{"formula": "TlBa2PCl2", "sg": "P-6m2, #187", "case": "(11-20) surface, t_film = 6.7 Å", "xc": "DFT (r2SCAN)", "mean distance to the nearest neighbour [Å]": 2.992, "distance between the film's outermost nuclei [Å]": 4.525, "shortest distance between two atoms [Å]": 2.849}
{"formula": "TiHf3S4Se4", "sg": "P-3m1, #164", "case": "neutral native Ti interstitial (Ti_i), 36 atoms/cell", "xc": "HSE06+D3(BJ)", "calculated gap between filled and empty levels [eV]": 0.000}
{"formula": "Ag2CdSnS4", "sg": "Pmn21", "xc": "DFT (r2SCAN)", "lattice constant a [Å]": 8.053, "lattice constant b [Å]": 7.213, "lattice constant c [Å]": 6.774}
{"formula": "Pb5SSe2Te2", "sg": "Immm, #71", "xc": "DFT (r2SCAN)", "electron effective mass [m_e]": 0.18}
{"formula": "VZn7", "sg": "Fm-3m", "case": "Cr substituting for V, 1 in 4", "xc": "DFT (r2SCAN)", "remark": "doubtful: the cells may be in different spin or electronic states, so their differences needn't come from the stated change", "change in volume per atom [%]": 1.826}
{"formula": "In2Hf", "sg": "I41/amd, #141", "case": "(001) surface, t_film = 13.4 Å", "xc": "hybrid DFT (HSE06)", "calculated band gap [eV]": 0.0}
{"formula": "SnIn2Ti5", "sg": "I4/mmm, #139", "case": "(100) surface, t_film = 6.2 Å", "xc": "DFT (LDA)", "calculated band gap [eV]": 0.0}
{"formula": "Nb12Ga6BC5", "sg": "P-31m", "xc": "DFT (PBEsol)", "calculated band gap [eV]": 0.0}
{"formula": "Ti2GaN", "sg": "P63/mmc", "case": "C substituting for N, 12.5% C", "xc": "WC", "density of states within about 0.4 eV of the Fermi level [states/eV per atom]": 0.428}
{"formula": "RuCr3V4", "sg": "Pmmm, #47", "xc": "DFT (LDA)", "calculated band gap [eV]": 0.0}
{"formula": "Zn3Si3WO12", "sg": "R3", "case": "Ga substituting for Zn, 1 in 6", "xc": "DFT (r2SCAN)", "substitution energy [eV]": 1.0}
{"formula": "VTi2O6", "sg": "Pnnm, #58", "xc": "DFT (PBEsol)", "volume [Å³/atom]": 11}
{"formula": "Ti5Si3", "sg": "P63/mcm, #193", "case": "C-on-Si substitution (C_Si), site fraction 1/12", "xc": "MS-B86bl", "density of states within about 0.4 eV of the Fermi level [states/eV per atom]": 0.657}
{"formula": "CdHgZn2Te4", "sg": "Cm", "xc": "r²SCAN+D3(BJ)-ATM", "volume [Å³/atom]": 31}
{"formula": "HfTi2Se", "case": "(110) film, about 10 Å thick (on the ordered crystal's own axes), with Mo for the outermost Ti", "xc": "hybrid DFT (HSE06)", "work function [eV]": 3.5}
{"formula": "Zn2MgO3", "sg": "C2221, #20", "case": "Cu-on-Mg substitution (Cu_Mg), site fraction 1/8", "xc": "r²SCAN+D3(BJ)", "net spin moment of the cell [μB]": 1, "largest spin moment on one atom [μB]": 0.664}